{"formula": "Li2MnF6", "sg": "P-31c", "case": "+4.5% uniaxial strain along [0001]", "xc": "PBEsol+U", "net spin moment [μB/atom]": 0.33}
{"formula": "Pt2Co3AgAl6", "sg": "P-3m1", "xc": "GGA-PBEsol", "net spin moment [μB/atom]": 0.11}
{"formula": "Ge1 Mn2 Ni4 Zn1", "sg": "C2/m, monoclinic", "case": "+2.4% [001] uniaxial strain", "xc": "DFT-LDA", "net spin moment [μB/atom]": 1.03}
{"formula": "F3 Ti1", "case": "two-dimensional (2D) nanosheet", "xc": "HSEsol", "net spin moment [μB/atom]": 0.25}